DFT results

Q: What does r2SCAN ΔSCF on r2SCAN+rVV10 geometries give for a C atom (bonded to 2 H and O, and to Si of the surface) of intact adsorbed HCHO on clean (010)-oriented NiSi surface (Pnma convention, b shorter than a and c) (coverage 0.89 per nm²) (remark: not checked against measurements; the thin slab distorts; the surface is metastable, as it has a lower form)?
A: The C 1s CLS (reference: C bonded to 2 H and O in HCHO gas, WF of the adsorbate-free surface added) is -4.87 eV, the initial-state part of the C 1s shift (relative to C bonded to 2 H and O in gaseous HCHO, after adding the adsorbate-free surface's work function) is -0.95 eV and the final-state (screening) part of the C 1s shift (relative to C bonded to 2 H and O in gaseous HCHO, after adding the adsorbate-free surface's work function) is -3.92 eV.

Q: What does RPBE ΔSCF on r2SCAN+rVV10 geometries give for a C atom (in C3H9Si; bonded to 3 H and Si, and to Ta of the surface; one of 2 alike) of reacted SiHMe3 (split into C3H9Si (on Ta) and H (on Ta)) on bare Ta(110) (coverage 0.81 per nm²) (remark: not checked against measurements; other products may be lower)?
A: The core-level C 1s binding-energy shift (relative to C bonded to 3 H and Si in gaseous SiHMe3, after adding the adsorbate-free surface's work function) is -1.30 eV.

Q: What does r2SCAN ΔSCF on r2SCAN+rVV10 geometries give for a C atom (in C3H8N; bonded to 3 H and N; one of 2 alike) of reacted Hf(NEtMe)4 (split into C6H16HfN2 (on O and Si) and 2 × C3H8N (on Si)) on dehydrated amorphous SiO2 with strained, exposed Si sites and 1.4 free OH/nm² (coverage 0.69 per nm²) (remark: not checked against measurements; one small patch, and a learned potential made the glass; the surface is metastable, as it has a lower form; other products may be lower)?
A: The C 1s CLS referenced to C bonded to 3 H and N in free Hf(NMeEt)4, average of 4 like atoms is 0.11 eV, the initial-state part of the C 1s shift relative to C bonded to 3 H and N in gaseous Hf(NEtMe)4, a mean over 4 such atoms is 0.63 eV and the final-state effect on the carbon 1s binding-energy shift relative to carbon bonded to 3 H and N in gas-phase Hf(NEtMe)4, averaged over 4 such sites is -0.52 eV.

Q: What does r2SCAN ΔSCF on r2SCAN+rVV10 geometries give for a C atom (in CH3; bonded to 3 H, and to Ga of the surface; one of 2 alike) of reacted AlMe3 (split into CH3Al (on Ga and N) and 2 × CH3 (on Ga)) on GaN(10-10) (clean surface) (coverage 1.01 per nm²) (remark: not checked against measurements; other products may be lower)?
A: The ΔE_B(C 1s) relative to gaseous Me3Al (reference C bound to 3 H and Al) is -1.05 eV, the ΔBE_initial(C 1s) vs. C bonded to 3 H and Al in AlMe3(g) is 0.72 eV and the C 1s core-level shift, final-state (screening) term, referenced to C bound to 3 H and Al in gaseous Al(CH3)3 is -1.77 eV.

Q: What does PBEsol ΔSCF on r2SCAN+rVV10 geometries give for a C atom (in C8H19N2OW; bonded to N and 3 C; one of 2 alike) of the adsorbed product of the step O-W(NtBu)2(NMe2)* + H2O → O-W(NtBu)2(OH)* + HNMe2 (earlier: W(NtBu)2(NMe2)2 binds at O-H and loses NMe2 as HNMe2) on amorphous InGaZnO4 with 6.9 OH per nm² (coverage 0.86 per nm²) (remark: not checked against measurements; one small patch, and a learned potential made the glass; the surface is metastable, as it has a lower form; the product may have lower forms)?
A: The core-level C 1s binding-energy shift (relative to C bonded to N and 3 C in gaseous W(NtBu)2(NMe2)2) is -0.33 eV.

Q: What does PBEsol ΔSCF on r2SCAN+rVV10 geometries give for a C atom (bonded to 2 H, N and C; one of 4 alike) of intact adsorbed SiH2(NEt2)2 on am-Al2O3 with a surface OH concentration of 7.2 per nm² (coverage 0.45 per nm²) (remark: not checked against measurements; one small patch, and a learned potential made the glass; the surface is metastable, as it has a lower form)?
A: The core-level C 1s binding-energy shift relative to C bonded to 2 H, N and C in gaseous SiH2(NEt2)2 is -0.18 eV.

Task: estimate the HSE06 ΔSCF on r2SCAN+rVV10 geometries result for a C atom (bonded to 3 H and O; one of 4 alike) of intact adsorbed Ti(OMe)4 on β-Si3N4(0001) termination carrying 6.0 NH2 + 6.0 NH per nm² (coverage 0.67 per nm²) (remark: not checked against measurements).
Answer: core-level C 1s binding-energy shift (relative to C bonded to 3 H and O in gaseous Ti(OMe)4) -1.33 eV

Task: estimate the r2SCAN ΔSCF result for vanadium substituting for silicon adjacent to germanium substituting for silicon in 4H-SiC (4H polytype, charge +1, on the Si site with 4 C at 1.89 to 1.90 Å and the Si site with 4 C at 1.88 to 1.89 Å, atom: C with 2 Si at 1.89 Å, 1 V at 1.92 Å and 1 Ge at 1.99 Å, 1.9 Å from the defect) (remark: such values missed their lab check).
Answer: C 1s BE shift referenced to the same crystallographic site in the pristine host 0.52 eV, C 1s core-level binding energy shift relative to the average over C sites in the perfect crystal 0.54 eV, initial-state C 1s binding-energy shift with respect to the corresponding site in the pristine crystal 0.87 eV and screening contribution to the C 1s binding-energy shift with respect to the corresponding site in the pristine crystal -0.35 eV

Task: estimate the r2SCAN ΔSCF on r2SCAN+rVV10 geometries result for a C atom (bonded to 2 H and 2 C; one of 2 alike) of intact adsorbed tricarbonyl(1,3-cyclohexadiene)ruthenium on bare Co(0001) (coverage 1.19 per nm²) (remark: not checked against measurements; the hole is probably overscreened in this small cell; a charge-transfer final state, so the main line may lie higher).
Answer: core-level C 1s binding-energy shift (relative to C bonded to 2 H and 2 C in gaseous Ru(chd)(CO)3, after adding the adsorbate-free surface's work function) -0.80 eV and final-state (screening) part of the C 1s shift (relative to C bonded to 2 H and 2 C in gaseous Ru(chd)(CO)3, after adding the adsorbate-free surface's work function) -1.54 eV

Q: What does PBEsol ΔSCF on r2SCAN+rVV10 geometries give for a C atom (bonded to H, 2 C and Zr; one of 5 alike) of intact adsorbed ZrCp(NMe2)3 on bare, distorted (100) surface of cubic TaN (coverage 0.65 per nm²) (remark: not checked against measurements; the thin slab distorts; the surface is metastable, as it has a lower form; the slab is probably too thin, so it may be 0.4 eV off; the hole is probably overscreened in this small cell; a charge-transfer final state, so the main line may lie higher)?
A: The core-level C 1s binding-energy shift (relative to C bonded to H, 2 C and Zr in gaseous ZrCp(NMe2)3, after adding the adsorbate-free surface's work function) is -1.05 eV.

Task: estimate the r2SCAN ΔSCF on r2SCAN+rVV10 geometries result for a C atom (in C4H11N2Zr; bonded to 2 H, N and Zr, and to Zr of the surface) of the adsorbed product of the step O-Zr(NMe2)3* → O-Zr(NMe2)(NMeCH2)* + HNMe2 (earlier: Zr(NMe2)4 binds at O-H and loses NMe2 as HNMe2) on hydroxylated monoclinic ZrO2(-111), with 4.5 bridging OH per nm² (coverage 0.75 per nm²) (remark: not checked against measurements; the product may have lower forms).
Answer: C 1s chemical shift relative to C bonded to 3 H and N in gaseous tetrakis(dimethylamido)zirconium, averaged over 8 such atoms -2.38 eV, initial-state part of the C 1s shift (relative to C bonded to 3 H and N in gaseous Zr(NMe2)4, a mean over 8 such atoms) -0.34 eV and final-state (screening) component of the C 1s core-level shift relative to C bonded to 3 H and one N neighbour in gaseous tetrakis(dimethylamido)zirconium, averaged over 8 such atoms -2.04 eV

Q: What does r2SCAN ΔSCF on r2SCAN+rVV10 geometries give for a C atom (bonded to 3 H and Si; one of 2 alike) of intact adsorbed SiH2Me2 on bare Cu(111) (coverage 1.14 per nm²) (remark: not checked against measurements)?
A: The core-level C 1s binding-energy shift (relative to C bonded to 3 H and Si in gaseous SiH2Me2, after adding the adsorbate-free surface's work function) is -1.26 eV, the initial-state part of the C 1s shift (relative to C bonded to 3 H and Si in gaseous SiH2Me2, after adding the adsorbate-free surface's work function) is 0.98 eV and the final-state (screening) part of the C 1s shift (relative to C bonded to 3 H and Si in gaseous SiH2Me2, after adding the adsorbate-free surface's work function) is -2.24 eV.

Task: estimate the r2SCAN ΔSCF on r2SCAN+rVV10 geometries result for a C atom (in C2H6In; bonded to 3 H and In; one of 2 alike) of reacted InMe3 (split into C2H6In (on O) and CH3 (on Ge)) on germanium (100) surface (2×1) whose dimers each carry one hydrogen atom and one OH group, with all the groups on the same side of the row (coverage 0.78 per nm²) (remark: not checked against measurements; other products may be lower).
Answer: shift in carbon 1s binding energy from that of carbon bonded to 3 H and In in trimethylindium vapour -0.86 eV, ΔBE_initial(C 1s) vs. C bonded to 3 H and In in gas-phase InMe3 0.53 eV and final-state contribution to the C 1s core-level shift vs. C bonded to 3 H and In in gas-phase InMe3 -1.39 eV

Task: estimate the r2SCAN ΔSCF on r2SCAN+rVV10 geometries result for a C atom (bonded to H, 2 C and Ru, and to Mo of the surface; C-C 1.44 to 1.49 Å, C-Ru 2.18 Å, C-surface Mo 2.46 Å) of intact adsorbed (benzene)(1,3-cyclohexadiene)ruthenium on Mo(110) (clean surface) (coverage 0.89 per nm²) (remark: not checked against measurements; partly dissociated, with a bond stretched by over 18%).
Answer: core-level C 1s binding-energy shift (relative to C bonded to H, 2 C and Ru in gaseous Ru(C6H6)(chd), 1.42, 1.43 and 2.13 Å from its heavy neighbours, after adding the adsorbate-free surface's work function) -0.44 eV, initial-state part of the C 1s shift (relative to C bonded to H, 2 C and Ru in gaseous Ru(C6H6)(chd), 1.42, 1.43 and 2.13 Å from its heavy neighbours, after adding the adsorbate-free surface's work function) 2.12 eV and final-state (screening) part of the C 1s shift (relative to C bonded to H, 2 C and Ru in gaseous Ru(C6H6)(chd), 1.42, 1.43 and 2.13 Å from its heavy neighbours, after adding the adsorbate-free surface's work function) -2.56 eV

Q: What does HSE06 ΔSCF on r2SCAN+rVV10 geometries give for a C atom (bonded to 2 H, and to O and Hf of the surface) of intact adsorbed CH2 on surface-hydroxylated m-HfO2(-111) (2.3 OH_t and 2.3 OH_br per nm²) (coverage 0.76 per nm²) (remark: not checked against measurements; at best metastable, as a reacted form is lower; a bond of the surface opens)?
A: The C 1s CLS relative to C coordinated to 4 H in an isolated CH4 molecule is -1.50 eV.

Task: estimate the r2SCAN ΔSCF on r2SCAN+rVV10 geometries result for a C atom (bonded to 3 H and O; one of 4 alike) of intact adsorbed Ti(OMe)4 on Ir(111) (clean surface) (coverage 0.98 per nm²) (remark: not checked against measurements).
Answer: core-level C 1s binding-energy shift (relative to C bonded to 3 H and O in gaseous Ti(OMe)4, after adding the adsorbate-free surface's work function) -0.44 eV, initial-state part of the C 1s shift (relative to C bonded to 3 H and O in gaseous Ti(OMe)4, after adding the adsorbate-free surface's work function) 1.27 eV and final-state (screening) part of the C 1s shift (relative to C bonded to 3 H and O in gaseous Ti(OMe)4, after adding the adsorbate-free surface's work function) -1.71 eV